Calculated properties

* Cs1 Mo2 O8 V1 (P$\bar{3}$m1, No. 164), (10$\bar{1}$0) surface plane, 9.8 Å film: GGA-PBEsol maximum spin magnetic moment on a single atom 0.558 μB
* Ba2 Fe1 O6 Sr1 (I4/m, No. 87): HSE maximum spin magnetic moment on a single atom 2.686 μB
* MnBi2Se4 (I41/amd), neutral Se-on-Bi antisite, 28-atom cell: r²SCAN maximum spin magnetic moment on a single atom 4.283 μB
* BaFeO6I (P312): HSE12s (remark: not the ground state) maximum spin magnetic moment on a single atom 4.289 μB